DFT results

DFT-PBE gives hafnium(IV) silicate (HfSiO4) in Cmmm, No. 65 (ε_biax = -3% in the (001) plane) a calculated minimum direct band gap of 2.068 eV.
PBE+D3(BJ) gives InAlO3 in R-3c (on the lattice of LaAlO3) (remark: without LO-TO splitting) a top zone-centre optical mode of 621 cm-1.
DFT-r2SCAN gives KLaSn2O6 in P4/mmm, No. 123 a ΔEf of -2.41 eV atom⁻¹.
DFT (LDA) predicts that Cd2SnGeO6 in R3, No. 146 has a calculated minimum direct band gap of 1.575 eV.
SevenNet-0 (machine-learned potential) predicts that Sr4Te3Se in Pm-3m has a ΔEf of -1.82 eV atom⁻¹.
DFT (LDA) gives Hf3ZrS5Se3 in Pm, No. 6 a calculated minimum direct band gap of 0.377 eV.
PET-OMat-S (machine-learned potential) gives AlIn3P4 in P-43m, No. 215 a volume of 24.9 Å^3/atom.
DFT-r2SCAN predicts that a sheet of Ga6TeSe2S3 (-1.6% uniaxial strain along a shortest lattice vector) has an effective mass of electrons of 0.20 m0.